DFT results

Calculations on cubic Hg4P6N12S (I-43m) with DFT-r2SCAN yield an electron effective mass of 0.67 m0.